Calculations on Ni(CH₂CHCH₂)₂ + BH₃ → NiH(CH₂CHCH₂) + BH₂CH₂CHCH₂ (gas-phase ligand exchange) with CCSD(T)//ωB97X-D3(BJ) (remark: not checked against measurements; a large T1 diagnostic) yield a Δ_rH(298 K) of 141.9 kJ mol⁻¹.
With LAK on r²SCAN geometries, we obtain for an O atom (bonded to 1 In, 1 Ga and 1 Zn; 2.79 Å from the defect) at an O vacancy holding two H (charge +2; as one H on metal and a hydroxyl; the missing O was bonded to 2 In and 2 Zn; nearest metals Zn at 1.7 Å, Zn at 1.9 Å, In at 2.9 Å, In at 3.4 Å and Ga at 3.5 Å) in melt-quenched amorphous InGaZnO₄ (quench rate 270 K/ps) (remark: such values missed their lab check; a learned potential made the glass; includes a lasting rearrangement of the glass) a NQCC C_Q for ¹⁷O of 4.30 MHz.
With r²SCAN with HSE06 band edges, we obtain for Cr on Ti's site in tetragonal PbTiO3 [P4mm] (remark: a charge may not be stable; a further charge may be stable; this method missed its lab check) a q_max (stable charge states) of 2 e.
Calculations on the transition state of the gas-phase protolysis Ir(MeCp)(chd) + HCl → Ir(chd)Cl + MeCpH (singlet path; MeCpH: 1-methylcyclopentadiene, chd: 1,3-cyclohexadiene) with ωB97X-D3(BJ) yield a r_H–C (forming bond) of 1.17 Å and a Mayer bond order of the incipient H···C bond of 0.73.
With PBEsol (partly with r²SCAN force constants) + T-matrix and Boltzmann transport, we obtain for O on the C site (O(C)) in 3C-silicon carbide [F4̄3m] (charge +2, defect conc. 1E20 cm-3, w/o free-carrier scattering) (remark: the same calculation in r2SCAN missed its lab check on dopants that give free carriers; may not be converged in the phonon mesh) a lattice thermal conductivity at 300 K with defect scattering from the mass difference only of 477 W/mK.
With RPBE//rev-vdW-DF2, we obtain for the surface reaction CH₃CH(CH)NC(CH₃)NCH(CH)CH₃(ads) + O(ads) → CH₃CH(C)NC(CH₃)NCH(CH)CH₃(ads) + OH(ads) on Co(0001) an activation barrier from reactants adsorbed at infinite separation of 1.30 eV.
Calculations on an isolated system of one neutral yttrium atom and one neutral silver atom (lowest potential curve found, separated-atom asymptote set to zero) with scalar-relativistic MP2 (remark: not checked against measurements) yield an interaction energy at a separation of 0.8 Å of 547.0 eV, an interaction energy at a separation of 0.9 Å of 327.7 eV, an interaction energy at a separation of 1 Å of 201.0 eV, an interaction energy at a separation of 1.1 Å of 126.5 eV, an interaction energy at a separation of 1.2 Å of 81.03 eV and an interaction energy at a separation of 1.3 Å of 52.29 eV.
With ωB97M-V//ωB97X-D3(BJ), we obtain for the gas-phase dissociation Si(OMe)3(StBu)⁻ (in loosely held pieces) → Si(OMe)2(StBu)⁻ + OCH3 (remark: not checked against measurements) a dissociation energy (T = 0 K) of 3.67 eV.